DFT results

| Crystal | Symmetry | Case | Functional | Remark | Result | experiment |
|---|---|---|---|---|---|---|
| rocksalt LiCl | #225 | - | r²SCAN | - | a 5.112 angstrom; density ρ 2.107 g/cc; average nearest-neighbor distance 2.556 angstrom; shortest interatomic distance 2.556 angstrom | a = 5.13 Å (cF8), density = 2.07 g/cm³ (rock-salt) |
| pyrophanite (MnTiO3) | R-3 | In substituting for Ti, 1 in 8 | PBE | - | total spin magnetic moment of the cell 1.001 Bohr magnetons; maximum spin magnetic moment on a single atom 4.304 Bohr magnetons | - |
| SrPb2MgNb2O9 | #164 | - | PBE | - | volume 13 Å³ per atom | - |
| NdMn6Si6 | #191 | - | PBE | doubtful | magnetic moment per atom 0.5 μB/atom | - |
| In6Te2Se3S | #8 | - | HSE06 | - | computed bandgap 1.2 eV | - |
| Li2TaNbO6(11-20) slab | #148 | 10.4 Å thick layer | PBEsol | doubtful: it includes the strain energy of another functional's geometry | surface energy per unit area 1.2 J/m^2 | - |
| AuCuSn2 | #164 | - | PBEsol | doubtful: it includes the strain energy of another functional's geometry | formation enthalpy -0.1 eV atom⁻¹ | - |
| MoSSe | #186 | freestanding sheet, number of layers: 2 | SevenNet-l3i5+D3(BJ) (machine-learned potential) | - | cleavage energy 0.5 J/m^2 | - |
| AgCrS2 | #160 | neutral Ag monovacancy (VAg), 28-atom simulation cell, -2% equibiaxial strain parallel to (0001) | PBEsol | - | mean radial shift ⟨Δr⟩ of the defect's first neighbours (negative if inward) -0.003 angstrom; max. displacement of host atoms 0.243 angstrom | - |
| Ti3WC2 | #46 | neutral antisite Ti on the W sublattice (TiW), 24 atoms per supercell, pure elements as reference | PET-OMat-S (machine-learned potential) | - | ΔEf -0.6 eV | - |
| InGa2AlP2As2 | Pm | - | PET-OMAD-S (machine-learned potential) | - | volume 23 Å³ per atom | - |
| VTi3Si4 | Pmmm | neutral Si-on-V antisite, 32-atom cell, from the pure elements | PET-OMat-S (machine-learned potential) | - | ΔEf 1.0 eV | - |
| NbW2MoSe8 | #25 | Te-on-Se substitution (TeSe) (next to 2 Mo and 1 W), 1 out of 16 | PBE | doubtful | electronic DOS in a window of about ±0.4 eV centered on the Fermi energy 0.275 states/eV per atom | - |
| Zr2SSe2Te | #156 | Ta-on-Zr substitution (TaZr) (6-fold site), 1 out of 8 | PBE | doubtful: the moment doesn't fit the electron count, so bands are partly filled on this k-mesh | total spin magnetic moment of the cell 0.771 Bohr magnetons; maximum spin magnetic moment on a single atom 0.403 Bohr magnetons | - |
| PtPdGeSi | #31 | - | SevenNet-l3i5 (machine-learned potential) | - | K0 135 GPa | - |
| NbWS2Se2 | #187 | neutral W monovacancy (VW), calculated in a cell of 24 atoms | PBE | - | electronic DOS in a window of about ±0.4 eV centered on the Fermi energy 0.732 states/eV per atom | - |